Compound; Space group; System; Functional; Remark; Result; expt.
HgAs2; P-3m1, No. 164; -; DFT (LDA); -; wavenumber of the lowest-lying optical phonon at the Brillouin zone centre (negative if imaginary) 71.99 cm-1; -
La4Pd3O8; I4/mmm, No. 139; -; DFT-PBEsol; without LO-TO splitting; highest Γ-point phonon frequency 600 cm-1; -
Sc2SSe2; Immm, No. 71; (001) plane strained biaxially by +3%; r²SCAN0; -; computed energy gap 2.47 eV; -
Sr3Sc2Cu2O5S2; I4/mmm, No. 139; keeping the Sr3Sc2Cu2O5Se2 lattice; DD-PBE0; -; computed energy gap 3.00 eV; unstrained Sr3Sc2Cu2O5S2 (I4/mmm): optical gap = 3.1 eV (polycrystal, direct, bulk sample)
GaAl2P2As; I-4m2, No. 119; (001) plane strained biaxially by +3%; PET-OMAD-S (machine-learned potential); -; average volume per atom 21.7 Å3/atom; -
Sc6WO12; R-3; -; DFT-r2SCAN; -; wavenumber of the lowest-lying optical phonon at the Brillouin zone centre (negative if imaginary) 135.2 cm-1; -
Au7Si; Fm-3m; -; DFT-r2SCAN; without LO-TO splitting; highest Γ-point phonon frequency 152 cm-1; -
PbClBr; P3m1; -; r²SCANh; -; computed energy gap 3.53 eV; -
LiAlS2; P-4m2, No. 115; -; DFT-HSE06; -; computed energy gap 4.34 eV; -
Ti2MoS4Se2; P-6m2; -; rVV10; -; "calculated density 4.286 g/cc; mean nearest-neighbor separation 2.496 angstrom; length of lattice vector a 3.366 angstrom; cell length c 18.87 angstrom; mean bond length between the Ti site and its 6 nearest neighbours 2.462 angstrom"; -
Zn3HgSSeTe2; Cm, No. 8; -; Stillinger-Weber (force field); -; average volume per atom 26.1 Å3/atom; -
Nb4AlSiC2; P-6m2; -; DFT-PBEsol; -; average volume per atom 14.0 Å3/atom; -
Rb2MoI4Br2; I4/mmm, No. 139; -; DFT-r2SCAN; -; "D(E) averaged from about 0.2 eV below to about 0.2 eV above E_F 0.494 states/eV per atom; spin polarisation of the electronic states near the Fermi level 99.27 %; largest atomic spin magnetic moment 1.714 μB"; -
In2Ga5As7; R3m; -; MACE-MPA-0+D3(BJ) (machine-learned potential); -; formation energy from the elements -0.25 eV per atom; -
Y3PtAl3Sn2; P-62m, No. 189; -; MS2; -; computed energy gap 0.00 eV; -
Hf2ZrTe5Se; Cm; -; rVV10; -; formation energy from the elements -0.86 eV per atom; -